DFT results

Calculations on Zr2CCl2 [P-3m1] with r²SCAN yield a density of 4.64 g/cm^3, an E_hull (compound itself excluded from the hull) of -118 meV atom⁻¹, an atomisation energy per atom of 6.04 eV atom⁻¹ and a density of states at the Fermi energy of 0.27 per eV per atom.
Calculations on CuMgCdInTe₄ [I4̄, tetragonal] with r2SCAN+rVV10 yield a density of 5.38 g/cm^3, an E_hull (compound itself excluded from the hull) of 14 meV atom⁻¹ and an atomisation energy per atom of 3.03 eV atom⁻¹.
Calculations on ordered Mg₀.₇₅Hg₀.₂₅Se [P4̄3m, cubic] with r2SCAN+rVV10 yield a density of 4.58 g/cm^3, an E_hull (compound itself excluded from the hull) of 31 meV atom⁻¹ and an atomisation energy per atom of 3.26 eV atom⁻¹.
Calculations on Li₃Hg [Pm3̄m, cubic] with r²SCAN yield a density of 5.24 g/cm^3, an E_hull (compound itself excluded from the hull) of 20 meV atom⁻¹, an atomisation energy per atom of 1.56 eV atom⁻¹ and a density of states at the Fermi energy of 0.36 per eV per atom.
Calculations on BiN [P6₃mc, hexagonal] with r²SCAN yield a density of 8.83 g/cm^3, an E_hull (compound itself excluded from the hull) of 841 meV atom⁻¹ and an atomisation energy per atom of 2.70 eV atom⁻¹.
With r2SCAN+U, we obtain for Sr₁₆Cu₈O₂₃ [P1̄, triclinic] a density of 5.43 g/cm^3 and an E_hull (compound itself excluded from the hull) of 13 meV atom⁻¹.
With r²SCAN, we obtain for GaSCl [P2₁3, cubic] a density of 2.98 g/cm^3, an E_hull (compound itself excluded from the hull) of 36 meV atom⁻¹ and an atomisation energy per atom of 3.40 eV atom⁻¹.
Calculations on ScTeBr [Pmmn, orthorhombic] with rev-vdW-DF2 yield a density of 4.64 g/cm^3 and an E_hull (compound itself excluded from the hull) of 23 meV atom⁻¹.
With r2SCAN+U, we obtain for Co₂Pt₃O₈ [P4₃32, cubic] a density of 9.00 g/cm^3 and an E_hull (compound itself excluded from the hull) of 100 meV atom⁻¹.
With r2SCAN+rVV10, we obtain for Si2TeS3 [P2221] a density of 3.16 g/cm^3, an E_hull (compound itself excluded from the hull) of 35 meV atom⁻¹ and an atomisation energy per atom of 4.11 eV atom⁻¹.
With r2SCAN+U, we obtain for orthorhombic LaFeO3 [Pnma] a density of 6.60 g/cm^3 and an E_hull (compound itself excluded from the hull) of -80 meV atom⁻¹. Experimentally, it has a density of 6.631 g/cm³ (perovskite, from unit-cell volume).
Calculations on CuScO₃ [Pnma, orthorhombic] with r2SCAN+U+rVV10 yield a density of 5.35 g/cm^3 and an E_hull (compound itself excluded from the hull) of 89 meV atom⁻¹.
Calculations on C54 NbSi₂ [Fddd, orthorhombic] with r²SCAN yield a density of 5.62 g/cm^3, an E_hull (compound itself excluded from the hull) of 25 meV atom⁻¹, an atomisation energy per atom of 5.77 eV atom⁻¹ and a density of states at the Fermi energy of 0.26 per eV per atom. Experimentally, NbSi2 (hexagonal, P6222) has a density of 5.7 g/cm³ (298 K).
With r2SCAN+rVV10, we obtain for SiP₂S₆ [R3, rhombohedral] a density of 2.54 g/cm^3 and an atomisation energy per atom of 3.73 eV atom⁻¹.
With r2SCAN+U, we obtain for Ba4SrFeRu2O12 [Fmm2] a density of 6.20 g/cm^3 and an E_hull (compound itself excluded from the hull) of 53 meV atom⁻¹.
With r2SCAN+U, we obtain for Cr₂O₃ [R3̄c, rhombohedral] a density of 5.20 g/cm^3 and an E_hull (compound itself excluded from the hull) of -156 meV atom⁻¹. Experiment gives it a density of 5.22 g/cm³ (eskolaite).
Calculations on DyMg [Pm3̄m, cubic] with r²SCAN yield a density of 5.71 g/cm^3 and a density of states at the Fermi energy of 1.28 per eV per atom.
With r²SCAN, we obtain for GaAl2C [P-3m1] a density of 4.13 g/cm^3, an atomisation energy per atom of 4.34 eV atom⁻¹ and a density of states at the Fermi energy of 0.206 per eV per atom.
Calculations on RhSiSe [Pbca, orthorhombic] with r2SCAN+rVV10 yield a density of 6.91 g/cm^3, an E_hull (compound itself excluded from the hull) of 7 meV atom⁻¹ and an atomisation energy per atom of 5.12 eV atom⁻¹.
With r²SCAN, we obtain for Bi₁₃O₂₀ [I23, cubic] a density of 9.17 g/cm^3, an E_hull (compound itself excluded from the hull) of 24 meV atom⁻¹ and an atomisation energy per atom of 3.87 eV atom⁻¹.
With r2SCAN+rVV10, we obtain for (NF₃)₂·HF [C2, monoclinic] a density of 2.14 g/cm^3, an E_hull (compound itself excluded from the hull) of 42 meV atom⁻¹ and an atomisation energy per atom of 2.57 eV atom⁻¹.
With r2SCAN+rVV10, we obtain for RuInGa₂ [Pmn2₁, orthorhombic] a density of 7.77 g/cm^3, an E_hull (compound itself excluded from the hull) of 21 meV atom⁻¹ and an atomisation energy per atom of 4.17 eV atom⁻¹.
With r²SCAN, we obtain for Mg₁₀Cr₃S₁₃ [R3, rhombohedral] a density of 3.02 g/cm^3, an E_hull (compound itself excluded from the hull) of 26 meV atom⁻¹ and an atomisation energy per atom of 4.00 eV atom⁻¹.
With r²SCAN, we obtain for HfTiN [Cmmm, orthorhombic] a density of 9.64 g/cm^3, an E_hull (compound itself excluded from the hull) of 19 meV atom⁻¹, an atomisation energy per atom of 6.67 eV atom⁻¹ and a density of states at the Fermi energy of 0.42 per eV per atom.
Calculations on Os₂Si [Fm3̄m, cubic] with r²SCAN yield a density of 15.26 g/cm^3, an atomisation energy per atom of 6.75 eV atom⁻¹ and a density of states at the Fermi energy of 1.078 per eV per atom.
Calculations on Cd₂ZnBr₆ [P3̄1m, trigonal] with r²SCAN yield a density of 4.85 g/cm^3, an E_hull (compound itself excluded from the hull) of 28 meV atom⁻¹ and an atomisation energy per atom of 2.32 eV atom⁻¹.
Calculations on YTiSbO₆ [Pna2₁, orthorhombic] with r²SCAN yield a density of 5.57 g/cm^3, an E_hull (compound itself excluded from the hull) of -16 meV atom⁻¹ and an atomisation energy per atom of 6.01 eV atom⁻¹.
Calculations on Ti₈C₃N₄ [C2/m, monoclinic] with r²SCAN yield a density of 5.08 g/cm^3, an E_hull (compound itself excluded from the hull) of 26 meV atom⁻¹, an atomisation energy per atom of 6.80 eV atom⁻¹ and a density of states at the Fermi energy of 0.26 per eV per atom.
Calculations on Bi₈TiF₆ [Pmmn, orthorhombic] with r²SCAN yield a density of 7.44 g/cm^3 and an atomisation energy per atom of 3.50 eV atom⁻¹.
Calculations on Hf5AuBi2 [Cmcm] with r2SCAN+rVV10 yield a density of 14.29 g/cm^3, an E_hull (compound itself excluded from the hull) of 92 meV atom⁻¹, an atomisation energy per atom of 5.56 eV atom⁻¹ and a density of states at the Fermi energy of 0.45 per eV per atom.
Calculations on HfMn2Si2 [I4/mmm] with r²SCAN yield a density of 8.04 g/cm^3, an E_hull (compound itself excluded from the hull) of 15 meV atom⁻¹, an atomisation energy per atom of 5.00 eV atom⁻¹ and a density of states at the Fermi energy of 0.39 per eV per atom.
Calculations on AlSiCN [P3m1, trigonal] with r2SCAN+U yield a density of 3.24 g/cm^3 and an E_hull (compound itself excluded from the hull) of 38 meV atom⁻¹.